Q: What does PET-OMat-S (machine-learned potential) give for NiNb<sub>2</sub> (I4/mcm)?
A: The atomic volume is 15.8 Å³/atom.

Q: What does r²SCAN give for SrCdZn (P4/nmm)?
A: The near-Fermi-level density of states (DOS, window half-width ≈ 0.2 eV) is 0.635 states/eV per atom.